First-principles data

r2SCAN predicts that the (110) surface of YSc2Ir3 (P4/mmm) (9.2 Å film) (remark: doubtful) has a density of states within about 0.2 eV of the Fermi level of 0.610 states/eV per atom.
MACE-MPA-0 (machine-learned potential) gives Pd on the Cu site (next to 3 Ga and 6 La) in trigonal LaCuGa (P31m, no. 157) (1 in 18) a substitution energy of -1.25 eV.
WC gives Pd on the Au site in monoclinic FeAuSb4 (P2_1/c, no. 14) (1 in 4) a density of states within about 0.4 eV of the Fermi level of 0.574 states/eV per atom.
r2SCAN gives hexagonal Y3MnAl3Si2 (P-62m, no. 189) (remark: not the ground state; doubtful) a bulk modulus of 90 GPa.
PBEsol predicts that Fe on the Ir site in cubic Ba2Ir3O9 (I23, no. 197) (1 in 6) has a density of states within about 0.4 eV of the Fermi level of 0.582 states/eV per atom, a spin polarisation near the Fermi level of -4.16 %, a net spin moment of the cell of 2.47 μB and a largest spin moment on one atom of 1.948 μB.
Experiment gives Mg2Si (Fm-3m) a = 6.338 Å (antifluorite, 298 K). r2SCAN gives cubic magnesium silicide (Fm-3m, no. 225) a lattice constant a of 6.338 Å.
PBEsol gives a neutral vacant Y site in orthorhombic YScIn2N4 (Cmmm, no. 65) (32-atom cell) a density of states within about 0.4 eV of the Fermi level of 0.460 states/eV per atom.
optB88-vdW gives the (11-20) facet of hexagonal VW2CN2 (P-6m2, no. 187) (5.7 Å film) (remark: doubtful: it includes the strain energy of another functional's geometry) a surface energy of 3.44 J/m2.